{"formula": "ZnBeO2", "sg": "I-42d", "xc": "G0W0@r2SCAN (with r2SCAN's spin-orbit coupling added)", "calculated minimum direct gap minus fundamental gap from G0W0 with spin-orbit coupling [eV]": 0.00}
{"formula": "olivine-type Mg2SnSe4", "xc": "G0W0@r2SCAN (with r2SCAN's spin-orbit coupling added)", "calculated minimum direct gap minus fundamental gap from G0W0 with spin-orbit coupling [eV]": 0.00}
{"formula": "tetragonal SrMoO4", "xc": "G0W0@r2SCAN (with r2SCAN's spin-orbit coupling added)", "calculated minimum direct gap minus fundamental gap from G0W0 with spin-orbit coupling [eV]": 0.00}